crystal	space group	system	theory	result
niobium tetratelluride	#130	(1 0 0) facet, terminated by 2 Te over Te	r2SCAN+rVV10	outward displacement of the outermost Te atoms relative to the slab centre -0.07 Å
YCuSe2	C2/m	(100) surface, ending in Cu over Se	r²SCAN	outward displacement of the outermost Cu atoms relative to the slab centre -0.44 Å
alpha-lanthanum metaborate	-	(1 0 -1) facet, terminated by 2 O over B	r²SCAN	outward displacement of the outermost O atoms relative to the slab centre -0.11 Å
cubic Laves phase ScIr2	-	(1 1 0) facet, terminated by half a layer of Ir over ScIr	r²SCAN	outward displacement of the outermost Ir atoms relative to the slab centre -0.22 Å